Calculated properties

InLi2AsI6 (R-3, rhombohedral) was studied in GGA-PBEsol, where its density equals 4.563 g/cm³, its mean distance to the nearest neighbour equals 2.922 Å, its lattice constant a equals 7.225 Å, its lattice constant c equals 23.31 Å and its mean distance from the In site to its 6 nearest neighbours equals 3.329 Å.
VNiSb2 (P63/mmc, hexagonal) was studied in r²SCAN, where its density equals 8.001 g/cm³, its mean distance to the nearest neighbour equals 2.599 Å, its lattice constant a equals 3.757 Å, its lattice constant c equals 11.99 Å and its mean distance from the V site to its 8 nearest neighbours equals 2.788 Å.
Within GGA-PBEsol, B6As5Sb (Cm, monoclinic) is found to have a density of 5.419 g/cm³, a mean distance to the nearest neighbour of 2.075 Å, a lattice constant a of 17.85 Å, a lattice constant b of 3.433 Å, a lattice constant c of 5.953 Å and a β of the conventional cell of 109.4 °.
Within GGA-PBEsol, NiTa3 (Pm-3n, cubic) is found to have a density of 15.58 g/cm³, a mean distance to the nearest neighbour of 2.596 Å, a lattice constant a of 5.043 Å and a mean distance from the Ta site to its 14 nearest neighbours of 2.930 Å.
Cs2LiTiCl6 (P-3m1) was studied in HSE, where its density equals 3.062 g/cm³, its mean distance to the nearest neighbour equals 2.696 Å, its lattice constant a equals 7.390 Å, its lattice constant c equals 6.115 Å and its mean distance from the Cs site to its 9 nearest neighbours equals 3.712 Å.
Within r²SCAN, AuRh7 (Fm-3m, cubic) is found to have a density of 13.44 g/cm³, a mean distance to the nearest neighbour of 2.716 Å, a lattice constant a of 7.682 Å and a mean distance from the Au site to its 12 nearest neighbours of 2.716 Å.
MgIn2CdCl6 (R3) was studied in GGA-PBEsol, where its density equals 3.809 g/cm³, its mean distance to the nearest neighbour equals 2.631 Å, its lattice constant a equals 7.137 Å, its lattice constant c equals 17.17 Å and its mean distance from the Mg site to its 6 nearest neighbours equals 2.490 Å.
Within GGA-PBEsol, Fe2RuPb3O9 (P4/mmm, tetragonal) is found to have a density of 9.371 g/cm³, a mean distance to the nearest neighbour of 2.067 Å, a lattice constant a of 3.822 Å, a lattice constant c of 11.87 Å and a mean distance from the Pb site to its 12 nearest neighbours of 2.738 Å.
Within GGA-PBEsol, YMn2SnSi (I4mm) (remark: not the ground state) is found to have a density of 6.613 g/cm³, a mean distance to the nearest neighbour of 2.520 Å, a lattice constant a of 3.929 Å, a lattice constant c of 11.24 Å and a mean distance from the Sn site to its 5 nearest neighbours of 2.602 Å.
Within r²SCAN, Rh3Fe2Ge (P-3m1, trigonal) is found to have a density of 10.13 g/cm³, a mean distance to the nearest neighbour of 2.544 Å, a lattice constant a of 4.223 Å, a lattice constant c of 10.47 Å and a mean distance from the Rh site to its first shell of neighbours of 2.679 Å.
Within r²SCAN, B4NAsSb2 (Amm2, orthorhombic) is found to have a density of 5.612 g/cm³, a mean distance to the nearest neighbour of 1.911 Å, a lattice constant a of 3.425 Å, a lattice constant b of 6.733 Å, a lattice constant c of 9.642 Å and a mean distance from the N site to its 4 nearest neighbours of 1.825 Å.
Experiment gives LiSrH3 (Pm-3m) a density of 2.877 g/cm³ (perovskite, X-ray powder diffraction) and a = 3.833 Å (inverse cubic perovskite, 298 K, XRD). Within GGA-PBEsol, inverse perovskite lithium strontium hydride (Pm-3m, cubic) is found to have a density of 3.067 g/cm³, a mean distance to the nearest neighbour of 2.032 Å, a lattice constant a of 3.752 Å and a mean distance from the Sr site to its 12 nearest neighbours of 2.653 Å.